Simulation summary

- PdCo2Fe5 in R3m: HSE06 hybrid DFT magnetic moment per atom 2.45 μB/atom
- PtCoFe in Pnma: MS1 DOS near E_F (about ±0.4 eV) 0.672 states/eV per atom, DOS spin polarization near E_F -47.93 %, highest spin moment of any atom 2.940 Bohr magnetons
- Li2CsI3 in P-4m2: AM05 elastic stiffness coefficient c33 17.43 GPa, elastic stiffness coefficient c44 6.27 GPa, Poisson's ratio (Voigt–Reuss–Hill average) 0.300, polycrystalline longitudinal sound velocity 2.278 km/s, transverse wave speed c_T in a polycrystalline solid 1.217 km/s, elastic Debye temperature θ_D 119.3 K
- perovskite KNiF3 in Pm-3m, -0.75% biaxial strain in the (001) plane: r2SCAN meta-GGA (remark: doubtful) average electron effective mass 2.39 m_0